First-principles data

Formula, Case, Method, Remark, log₁₀[k∞(100 °C)/(cm³ molec⁻¹ s⁻¹)], log₁₀[k∞(200 °C)/(cm³ molec⁻¹ s⁻¹)], log₁₀[k∞(300 °C)/(cm³ molec⁻¹ s⁻¹)], log₁₀[k∞(400 °C)/(cm³ molec⁻¹ s⁻¹)]
gas-phase addition Mo((CH3)3CN)2Cl2 + SiH2Cl2 → Mo(SiH2ClNC(CH3)3)((CH3)3CN)Cl3, -, transition-state theory with Eckart tunneling on PW6B95-D3(BJ)//ωB97X-D3(BJ), "not checked against measurements; part of the path wasn't followed, so the barrier may be higher; may be far slower at low pressure", -24.6, -22.9, -21.8, -20.9
gas-phase proton-transfer reaction WBr₅ + N₂H₄ → W(NH₂NH)Br₄ + HBr, -, transition-state theory with Eckart tunneling on ωB97M-V//ωB97X-D3(BJ), "this method missed its lab check on rates; overstated, as the saddle lies below the reactants; strong spin-orbit coupling is left out", -12.2, -12.8, -13.2, -13.4
gas-phase proton-transfer reaction MoO₂Br₂ + CH₃SH → MoO₂(CH₃S)Br + HBr, -, transition-state theory with Eckart tunneling on PW6B95-D3(BJ)//ωB97X-D3(BJ), the same calculation in ωB97M-V missed its lab check on rates, -22.8, -21.0, -19.9, -19.0
gas-phase proton-transfer reaction GeCl₃F + HF → GeCl₂F₂ + HCl, -, transition-state theory with Eckart tunneling on ωB97M-V//ωB97X-D3(BJ), this method missed its lab check on rates, -27.2, -24.2, -22.3, -20.9
gas-phase conversion of Al(CH₃)₂Cl to Al(SiCl₃)(CH₃)₂ via silylation by Si₂Cl₆ with release of SiCl₄, -, transition-state theory with Eckart tunneling on PBE0-D3(BJ)//ωB97X-D3(BJ), not checked against measurements, -34.3, -30.3, -27.7, -25.8
Pt(CH₃)₂(cod)(g) + SiH(CH₃)₃(g) → PtH(CH₃)(cod)(g) + Si(CH₃)₄(g), "cod: 1,5-cyclooctadiene", transition-state theory with Eckart tunneling on r2SCAN-D4//ωB97X-D3(BJ), "not checked against measurements; part of the path wasn't followed, so the barrier may be higher", -28.8, -26.1, -24.3, -23.1
gas-phase proton-transfer reaction MoCl₅ + PH₃ → Mo(PH₂)Cl₄ + HCl, -, transition-state theory with Eckart tunneling on PW6B95-D3(BJ)//ωB97X-D3(BJ), the same calculation in ωB97M-V missed its lab check on rates, -21.6, -20.0, -18.9, -18.1
gas-phase proton-transfer reaction BCl₃ + CH₃C(O)OH → BCl₂OC(CH₃)(O) + HCl, -, transition-state theory with Eckart tunneling on CCSD(T)//ωB97X-D3(BJ), "the same calculation in ωB97M-V missed its lab check on rates; overstated, as the saddle lies below the reactants", -13.3, -13.6, -13.7, -13.8